Calculated properties

We ran r²SCAN on ThZr2B6 [P6/mmm] and found that its resistivity ρ at 300 K is 8 uOhm cm.
When Bi2NdNa3 [No. 164] is calculated with PBEsol, fully quasi-harmonic, the fully quasi-harmonic average linear thermal expansivity at 300 K using the PBEsol functional is 32.8 10⁻⁶/K.